| Compound | Symmetry | Method | Lowest zone-centre optic mode frequency (negative when imaginary) [cm^-1] |
|---|---|---|---|
| Sr2As2O2Te3 | C2/m | HSE | -91.55 |
| Be2Mg2SeTe3 | R3m | HSE | 31.21 |